rutile-type MgH2 by DFT-r2SCAN => distance to the next valence band 0.75 eV
C15H16N2O4 in P-1 by r2SCAN+rVV10 => distance to the next valence band 0.06 eV
KAg2F3 in Cmc2_1 by DFT-r2SCAN => distance to the next valence band 0.27 eV
Na2CdTeS in P3m1 by r2SCAN+rVV10 => distance to the next valence band 0.00 eV
RbLiBrCl in Cmcm by r2SCAN+rVV10 => distance to the next valence band 0.21 eV
FeZrTe in F-43m by DFT-r2SCAN => distance to the next valence band 0.00 eV
C11H9N5OS in P-1 by r2SCAN+rVV10 => distance to the next valence band 0.00 eV
RbZnInBr4 in P2_1/m by r2SCAN+rVV10 => distance to the next valence band 0.00 eV
Sr2TbPaS6 in P21/c by r2SCAN+rVV10 => distance to the next valence band 0.00 eV
AgAl2Te3Br in Cm by r2SCAN+rVV10 => distance to the next valence band 0.57 eV
KSrBiCl6 in P-31c by r2SCAN+rVV10 => distance to the next valence band 0.00 eV
Ag5SbO5 in C2/m by DFT-r2SCAN => distance to the next valence band 0.00 eV
C15H13N3O5 in P-1 by r2SCAN+rVV10 => distance to the next valence band 0.00 eV
TlAcS2 in R-3m by r2SCAN+rVV10 => distance to the next valence band 1.00 eV
Li8SnO6 in R-3 by DFT-r2SCAN => distance to the next valence band 0.00 eV
LiBa2B5O10 in P2_1/m by DFT-r2SCAN => distance to the next valence band 0.00 eV
Na2MgZrTe4 in P2/m by r2SCAN+rVV10 => distance to the next valence band 0.00 eV
Ra2NF in R-3m by r2SCAN+rVV10 => distance to the next valence band 0.17 eV
Pb2UO5 in C2/c by DFT-r2SCAN => distance to the next valence band 0.00 eV
Cs2TlBiO4 in I-4 by DFT-r2SCAN => distance to the next valence band 1.88 eV
TlAgCu2Br4 in I222 by r2SCAN+rVV10 => distance to the next valence band 0.60 eV
Rb3AlSe3 in C2/m by r2SCAN+rVV10 => distance to the next valence band 0.02 eV
Li4(OH)3I in P2_1/m by DFT-r2SCAN => distance to the next valence band 0.00 eV
CsSrVSe4 in P2_1/m by r2SCAN+rVV10 => distance to the next valence band 0.11 eV
TiNb2O7 in Cm by DFT-r2SCAN => distance to the next valence band 0.07 eV
Sr7NbSi2N9 in P21/m by DFT-r2SCAN => distance to the next valence band 0.17 eV
Y2BiH3 in C2/m by DFT-r2SCAN => distance to the next valence band 0.33 eV
alpha-Si3N4 by DFT-r2SCAN => distance to the next valence band 0.29 eV
Ho(C2O4)F·4H2O in C2/c by r2SCAN+rVV10 => distance to the next valence band 0.00 eV
Ba2InPaO6 in Fm-3m by DFT-r2SCAN => distance to the next valence band 0.00 eV
AgAsOF4 in P21/c by DFT-r2SCAN => distance to the next valence band 0.00 eV
MgSn3Cl8 in C222 by r2SCAN+rVV10 => distance to the next valence band 1.24 eV